Computed values

Au1 Mg5 (space group R32, No. 155) / WC / calculated band gap 0.00 eV